H2InF5 (P1) was studied in DFT (LDA) (remark: doubtful), where its m_h* (harmonic average over directions) equals 5.487 m_0.
Within hybrid DFT (HSE06), SrYInSnO6 (#146) (remark: doubtful) is found to have a m_h* (harmonic average over directions) of 2.484 m_0.
Within TASK, Cu3VS3Se (#160) is found to have a m_h* (harmonic average over directions) of 0.761 m_0.
KCdSbBr3Cl3 (#1) was studied in DFT (PBEsol) (remark: doubtful), where its m_h* (harmonic average over directions) equals 2.346 m_0.